First-principles data

According to r2SCAN+rVV10, TaCl5 adsorbed on hydroxylated bixbyite In2O3(111), with 3.4 bridging OH per nm² (coverage 0.56 per nm², intact) (remark: a bond of the surface opens) has a surface distortion energy of 3.75 eV, a ΔE_def of the adsorbate of 2.50 eV, an adsorbate-surface interaction energy E_int at the adsorbed geometry of -9.49 eV, an E_ads,nl (nonlocal dispersion part of the adsorption energy) of -0.53 eV, an adsorption ΔZPE of 0.01 eV and a highest harmonic ν̃ of the adsorbate of 381 cm-1.
According to r2SCAN+rVV10, SiMe4 adsorbed on aminated monoclinic HfO2(001), with 3.8 bridging NH2 and 3.8 bridging OH per nm² (molecularly adsorbed at 0.95 per nm²) (remark: the surface is metastable, as it has a lower form) has a surface distortion energy of 0.01 eV, a ΔE_def of the adsorbate of 0.02 eV, an adsorbate-surface interaction energy E_int at the adsorbed geometry of -0.53 eV and an E_ads,nl (nonlocal dispersion part of the adsorption energy) of -0.35 eV.